Computed values

Sc2AgGeN4 (P-6m2) by r2SCAN (remark: doubtful) => average DOS within approximately ±0.2 eV of the Fermi level 0.173 states/eV per atom
ordered Hf₀.₅Ti₀.₅Se₂ (Cmmm, No. 65) by WC (remark: doubtful: it includes the strain energy of another functional's geometry) => formation energy -1.08 eV per atom
Cu₂CdSn (P6̄m2, No. 187) by r2SCAN => calculated bandgap energy 0.00 eV
Ga₂AlSbAs₂ (Imm2, No. 44) by PBE => density 4.705 g/cm3, mean NN distance 2.519 angstrom, length of lattice vector a 4.181 angstrom, cell length b 12.52 angstrom, unit-cell edge length c 5.906 angstrom, Sb-site bond length averaged over the 4 nearest neighbours 2.664 angstrom
Cs2Se (P63/mmc), at 0.5 GPa by PBE => length of lattice vector a 6.019 angstrom, unit-cell edge length c 8.023 angstrom, density 4.548 g/cm3, mean NN distance 3.654 angstrom; vs experiment: Cs2Se (phase not stated) at ambient pressure: density 4.39 g/cm³ (pycnometric)
ReRu (P3m1, No. 156) by PET-OMat-S (machine-learned potential) => C44 164.1 GPa
Ta₃VO₁₀ (Amm2, No. 38) by r2SCAN (remark: doubtful: the cell's symmetry or starting geometry may have kept it from a lower structure) => calculated minimum direct band gap 2.365 eV
Fe₂RhCo (Cmcm, No. 63), (001) biaxial strain, ε = +1.5% by PBE => average DOS within approximately ±0.2 eV of the Fermi level 0.920 states/eV per atom, electron spin polarization in an energy window around E_F -71.97 %, maximum spin magnetic moment on a single atom 2.972 μ_B, average in-plane normal stress (+ tensile, − compressive) 4.713 GPa
Sn₂S₂SeTe (P3m1, No. 156), (0001) biaxial strain, ε = +2% by PBE+D3(BJ) => average DOS within approximately ±0.2 eV of the Fermi level 0.242 states/eV per atom, E(ε) − E(0) 6.252 meV per atom, average in-plane normal stress (+ tensile, − compressive) 2.039 GPa
Ag3SBr (R32) by PBEsol (remark: doubtful) => direction-averaged optical dielectric constant 8.030, orientationally averaged refractive index in the long-wavelength limit 2.834
TaW3Mo2 (Amm2) by PBEsol => V/N 15.8 Å³/atom
ordered Ba₀.₇₅Sr₀.₂₅Si₂ (R32, No. 155) by PBEsol => V/N 24.2 Å³/atom
Re₂Si (I4/mmm, No. 139) by PBE => lowest optical phonon frequency at Γ (imaginary shown as negative) 157.8 cm⁻¹
CrMoB₂ (I4̄m2, No. 119) by r2SCAN => average DOS within approximately ±0.2 eV of the Fermi level 0.506 states/eV per atom
lead metaantimonate (P3̄1m, No. 162) by PBEsol => calculated minimum direct band gap 2.315 eV
AuIn₃ (P6₃/mmc, No. 194) by PBE+D3(BJ) => calculated bandgap energy 0.00 eV
Mg₃Cd₄SeTe₆ (Cm, No. 8), (001) biaxial strain, ε = -1% by PBEsol+D3 => V/N 31.5 Å³/atom
Ni2AuAg (C2/m), spins ferromagnetic by PBE => length of lattice vector a 8.842 angstrom, cell length b 2.773 angstrom, unit-cell edge length c 4.815 angstrom, density 12.07 g/cm3, mean NN distance 2.688 angstrom, ∠(a, c) of the conventional cell 100.3 degrees
ErYZnCd (F4̄3m, No. 216) by PET-OMat-S (machine-learned potential) => Voigt–Reuss–Hill shear modulus 27.57 GPa, Hill Young's modulus E_H 71.02 GPa, C11 80.05 GPa, C12 43.67 GPa, C44 36.44 GPa, Hill-averaged Poisson ratio 0.288
ordered Sc₀.₅In₀.₅N (R3̄m, No. 166), uniaxial [11̄00] strain of +4.5% by revPBE (remark: doubtful: it includes the strain energy of another functional's geometry) => E(ε) − E(0) 15.81 meV per atom
sodium metaniobate (Pm3̄m, No. 221) by GW (G0W0@PBE) => calculated bandgap energy 2.66 eV; vs experiment: optical gap 3.29 eV (cubic, powder, polymerised gel synthesis, UV-visible absorption)
ordered In₀.₅Ga₀.₅N (Cm, No. 8) by PBE => length of lattice vector a 12.59 angstrom, cell length b 3.386 angstrom, unit-cell edge length c 8.048 angstrom, density 6.391 g/cm3, mean NN distance 2.019 angstrom, ∠(a, c) of the conventional cell 104.9 degrees
Sc₅InN₆ (C2/m, No. 12), (001) biaxial strain, ε = +3% by LDA => calculated bandgap energy 0.56 eV
ordered Ga₁.₅Al₀.₅O₃ (Cm, No. 8) by GFN1-xTB (tight binding) => V/N 11.1 Å³/atom
Na₂Ag₂SeTe (P4mm, No. 99) by PET-MAD-S 1.6 (machine-learned potential) (remark: without LO-TO splitting) => highest-frequency Γ mode without LO–TO splitting 167 cm⁻¹
bcc elemental iron by PBEsol => bulk modulus B 219 GPa; vs experiment: bulk modulus 169.8 GPa (293 K, soft)
PbMgSeTe (P3m1, No. 156), under 3 GPa by GW (G0W0@PBE) => calculated bandgap energy 1.13 eV
ordered Sn₀.₂₅Si₀.₇₅ (P3m1, No. 156), uniaxial [112̄0] strain of -0.8% by PET-OMAD-S (machine-learned potential) => V/N 23.2 Å³/atom
A15 Mo3Ga (Pm-3n) by LDA => average DOS within approximately ±0.2 eV of the Fermi level 0.447 states/eV per atom
SnGe₂SiO₈ (Immm, No. 71), uniaxial [001] strain of +4.5% by PBE+D3 => reciprocal of the direction-averaged inverse hole effective mass 1.497 m_0
C14 NbFe₂, +2% biaxial strain in (0001), no Poisson relaxation by PBE => mean NN distance 2.550 angstrom, smallest first-neighbour distance of niobium 2.809 angstrom, longest Nb bond length in the first coordination shell 2.981 angstrom
zinc-blende GaAs (F-43m), -1.5% biaxial strain in the (001) plane by PBE+D3(BJ) => lowest optical phonon frequency at Γ (imaginary shown as negative) 276.5 cm⁻¹